Simulation summary

compound & space group & case & functional & remark & result \\
\hline
bare rutile SnO2(110) & - & etch step *SnF + HF(g) → *SnF-F + H (on 1 O) (HF splitting its H-F bond; once the site has reacted with 1 HF), 1.29 nm² cell & r2SCAN+rVV10 & sensitive to the slab's thickness & Sn-F distance at the transition state (a bond that the reaction forms) 2.62 Å; fluorine–hydrogen separation in the transition state for the bond that breaks 1.01 Å \\
hydroxylated monoclinic HfO$_{2}$($\bar{1}$11) surface (2.3 terminal OH/nm², 2.3 bridging OH/nm²) & - & surface Hf atom (bonded to H and 6 O; 1.6 Å below the adsorbate-free surface's top heavy atom; one of 2 alike) beside the adsorbed product of the step O-H* + SiH3(NSi2H6) → O-SiH3* + disilazane, coverage 0.76 per nm² & HSE06 ΔSCF on r2SCAN+rVV10 geometries & its lab check passed, but had no case like this; its calibration, in a metal, may not carry over; the product may have lower forms; less sure for a transition metal in a compound & binding energy E$_{b}$ of the hafnium 4f7/2 level with respect to the vacuum level of the surface without adsorbates (calibrated to one measured line) 21.24 eV \\
aqueous etch step in which H$_{3}$PO$_{4}$ breaks the Si-O bond of the Ga-silicate cluster Si(OH)$_{3}$-OGa(OH)$_{2}$(H$_{2}$O) & - & 3 further explicit waters, etchant at 1 mol/L, associative path & LC-ωPBE-D3(BJ)/SMD//B3LYP-D4 & this method missed its lab check; the metal has fewer neighbors than in many solids, so may react far more easily than its film; the metal may hold too few waters; forms with a further bridge, which can be much lower, were left out & activation free energy at 25 °C (largest rise from the reactants or any earlier minimum) 61.8 kJ mol⁻¹; per-bond log10 TST rate (rate in s⁻¹) for 1 M etchant at T = 25 °C 2.0 \\
Si(001)-(2×1) slab with the remaining surface sites passivated by hydrogen & - & band of the Si-Ge stretch of GeH3 bonded to Si (mixed with the motion of the slab's own bonds; one mode per cell) at the reacting site after the step Ge2H6(g) → GeH3* + GeH3* (at the two atoms of one dimer (bare Si and bare Ge)), 2.4 nm² cell & r2SCAN+rVV10 & not checked against measurements; the product may have lower forms; less sure, as it couples to atoms that were held & infrared band strength per cell for out-of-plane polarisation 0.0 km/mol \\
F-doped cubic SrTiO$_{3}$ (Pm-3m) with 1.23% of the O sites substituted (6.2×10²⁰ cm⁻³) & - & periodic array of neutral dopants, at the undoped r2SCAN lattice, no spin-orbit coupling & r2SCAN & the same calculation in HSE06 missed its lab check; forms that distort the whole host were lower & optical effective mass m*$_{opt}$ from rigidly filling the undoped host's conduction band with as many electrons 0.714 m_e; unscreened plasma frequency ħω_p (rigid-band model of the undoped host, same electron density) 1.10 eV \\
bare β-Si3N4(0001) & - & Hf atom (bonded to 3 N and C, and to 3 N of the surface) of intact adsorbed HfCp(NMe2)3, coverage 0.67 per nm² & r2SCAN on r2SCAN+rVV10 geometries & the surface is metastable, as it has a lower form; partly dissociated, with a bond stretched by over 18%; at best metastable, as a reacted form is lower & ground-state q$_{Bader}$(Hf) 2.42 e \\
aqueous [VOF3(OH)]²⁻ & - & distorted trigonal bipyramidal, doublet & ωB97M-V/SMD//B3LYP-D4 with no outer waters & - & V–F Wiberg bond index (min) 0.44; maximum V–F Wiberg bond index 0.47; V–oxo bond order (Wiberg) 1.79; V–OH Wiberg bond index 0.61 \\
amorphous multicomponent oxide with In, Ga and Zn cations in a mole ratio of 2:1:2 & - & O atom (bonded to 1 In, 1 Ga and 2 Zn; 3.06 Å from the defect) at an O vacancy (charge 0; the missing O was bonded to 2 In and 1 Ga; nearest metals In at 1.5 Å, In at 2.0 Å, Ga at 2.1 Å, Ga at 3.2 Å and Zn at 3.4 Å) & r2SCAN & such values missed their lab check; a learned potential made the glass & C_Q (e²qQ/h) of ¹⁷O 2.92 MHz; electric field gradient asymmetry parameter 0.83 \\
amorphous multicomponent oxide with In, Ga and Zn cations in a mole ratio of 2:2:1 & - & In atom (with a share of the trapped electrons; neighbours O at 2.07, 2.26, 2.37 and 2.56 Å; nearest metal In at 2.82 Å; 3.34 Å from the defect) at interstitial H (charge -1; as a hydroxyl; nearest metals In at 2.6 Å, Ga at 2.7 Å, In at 2.8 Å, Ga at 2.8 Å and In at 2.8 Å) & r2SCAN & such values missed their lab check, which had only other elements; a learned potential made the glass; metals trap two of the electrons, and in HSE06 such forms are almost never as stable as charge +1; includes a lasting rearrangement of the glass & indium-115 quadrupolar coupling C_Q -408 MHz; electric field gradient asymmetry parameter 0.56 \\
beta-Ga2O3 & C2/m & Mn on Ga's site, octahedral Ga site, neutral, 4 unpaired electrons, averaged over directions & HSE06 (partly with r2SCAN force constants) + T-matrix and Boltzmann transport & the same calculation in r2SCAN missed its lab check; leaves out scattering by the defect's spin or reorientation & lattice thermal conductivity κ$_{L}$ (300 K, 1e17 defects/cm³) 16.2 W/m-K; κ$_{L}$ at 300 K with 1 × 10¹⁸ defects/cm³ 16.2 W/m-K; phonon thermal conductivity at 300 K and a defect density of 1 × 10¹⁹ cm⁻³ 16.2 W/m-K; lattice thermal conductivity at 300 K for a defect concentration of 1 × 10²⁰ cm⁻³ 15.5 W/m-K; 300 K lattice thermal conductivity at a defect density of 1E21 cm-3 11.8 W/m-K \\
the reaction Ir(C2H4)2(Cp)* → Ir(cyclo[CCHCHCHCH])(C2H4)2* + H* on Ir(211) precovered with 5.5 H per nm² & - & 1.82 nm² cell & RPBE//rev-vdW-DF2 & an adsorbate's ring lies on the surface, and has nearly left its metal; the barrier may be far too high, as the path may not begin at the reactant's lowest pose & forward barrier E$_{a}$,fwd, referenced to the adsorbed reactant 1.23 eV \\
layered hexagonal (held flat) AlN with Y on 33.3% of the cation sites & - & clamped to the wurtzite phase's (0001) plane at -1% biaxial strain, one quasi-random Al32Y16N48 cell & r2SCAN+rVV10 & not checked against measurements & energy difference from the wurtzite film, E − E$_{film}$(wurtzite) 388.5 meV per formula unit \\